Computed values

compound & theory & remark & result \\
\hline
polar orthorhombic hafnia-structured ZrO2(210) covered by Mo(110) & r2SCAN+rVV10 & this method failed a lab check: a work of adhesion's change between two substrates & work of separation 1.72 J m-2; adhesion work (no more than twice the surface energy of the metal) 1.72 J m-2; contact angle 119 ° \\
monoclinic LuTaO4(010) on tetragonal SrS2(112) & r2SCAN+rVV10 & - & work of separation 0.619 J m-2; d_min (film–substrate) 2.49 Å; interface dipole (ID) 0.814 eV \\
Fm-3m Ac(111) on P63/mmc K3Sb(0001) & r2SCAN+rVV10 & this method failed a lab check: work of separation & work of separation 0.462 J m-2 \\
orthorhombic TiSi(210) on cubic SrS(100) & r2SCAN+rVV10 & this method failed a lab check: work of separation & work of separation 0.750 J m-2 \\
cubic SrSe(100) on tetragonal Ba2HfS4(001) & r2SCAN+rVV10 & - & work of separation 0.418 J m-2; d_min (film–substrate) 3.13 Å; interface dipole (ID) 0.156 eV \\
Fm-3m LaS(100) on Im-3m Na(110), fit 4 & r2SCAN+rVV10 & - & work of separation 0.452 J m-2; d_min (film–substrate) 2.91 Å; contact potential difference -0.901 eV \\
fcc Pt(111) on monoclinic Nb2O5(100) & r2SCAN+rVV10 & this method failed a lab check: work of separation & work of separation 1.25 J m-2 \\
cubic InP(110) on cubic Li2S(110) & r2SCAN+rVV10 & - & work of separation 1.19 J m-2; d_min (film–substrate) 2.48 Å; interface dipole (ID) 1.04 eV \\
cubic LiCl(100) on cubic ZnS(100) & r2SCAN+rVV10 & - & work of separation 0.304 J m-2; d_min (film–substrate) 2.50 Å; interface dipole (ID) -1.15 eV \\
cubic NaCl(100) on X1-La2SiO5(10-1) & r2SCAN+rVV10 & - & work of separation 0.409 J m-2; d_min (film–substrate) 2.29 Å; interface dipole (ID) -0.0811 eV \\
Nb(110) on NaTaO3(120) (orthorhombic perovskite structure) & r2SCAN+rVV10 & this method failed a lab check: a work of adhesion's change between two substrates & work of separation 1.79 J m-2; adhesion work (no more than twice the surface energy of the metal) 1.79 J m-2; contact angle 106 ° \\
rock-salt KF(100) on tetragonal SrMoO4(001) & r2SCAN+rVV10 & - & work of separation 0.548 J m-2; d_min (film–substrate) 2.50 Å; interface dipole (ID) -1.53 eV \\
cubic AlSb(110) on tetragonal InGaSb2(112) [zincblende (110)] & r2SCAN+rVV10 & - & work of separation 1.35 J m-2; d_min (film–substrate) 2.66 Å; interface dipole (ID) 0.0719 eV \\
F-43m CuBr(110) on I-42d CuGaS2(101) & r2SCAN+rVV10 & - & work of separation 0.713 J m-2; d_min (film–substrate) 2.18 Å; interface dipole (ID) 0.184 eV \\
hexagonal Co(10-11) on cubic HfC(100) & r2SCAN+rVV10 & - & work of separation 2.94 J m-2; d_min (film–substrate) 2.07 Å; contact potential difference 0.807 eV \\
hexagonal Mn5Ge3(0001) on hexagonal InN(0001)A & r2SCAN+rVV10 & this method failed a lab check: work of separation & work of separation 2.67 J m-2 \\
R-3c TeO3(01-12) on P2/c InTaO4(010) & r2SCAN+rVV10 & - & work of separation 1.78 J m-2; d_min (film–substrate) 1.95 Å; interface dipole (ID) 2.22 eV \\
cubic CaS(100) on tetragonal InGaAs2(100) [zincblende (110)] & r2SCAN+rVV10 & - & work of separation 0.602 J m-2; d_min (film–substrate) 2.79 Å; interface dipole (ID) -1.37 eV \\
orthorhombic YSi(111) on orthorhombic NbB(111) & r2SCAN+rVV10 & - & work of separation 3.10 J m-2; d_min (film–substrate) 2.05 Å; contact potential difference -0.566 eV \\
cubic NbN(100) on B1 NaI(100) & r2SCAN+rVV10 & this method failed a lab check: work of separation & work of separation 0.488 J m-2 \\
rhombohedral AlF3(01-12) on tetragonal HgCdTe2(100) [zincblende (110)] & r2SCAN+rVV10 & - & work of separation 0.308 J m-2; d_min (film–substrate) 2.36 Å; interface dipole (ID) 1.03 eV \\
Pm-3m ZrRu(111) on I4/mmm WSi2(110) & r2SCAN+rVV10 & - & work of separation 4.90 J m-2; d_min (film–substrate) 2.37 Å; contact potential difference -0.253 eV \\
rock-salt LiF(100) on orthorhombic PbZrO3(011) & r2SCAN+rVV10 & - & work of separation 0.419 J m-2; d_min (film–substrate) 1.99 Å; interface dipole (ID) -1.48 eV \\
rhombohedral Ni3Se2(10-11) on trirutile ZnSb2O6(100) & r2SCAN+rVV10 & this method failed a lab check: work of separation & work of separation 0.753 J m-2 \\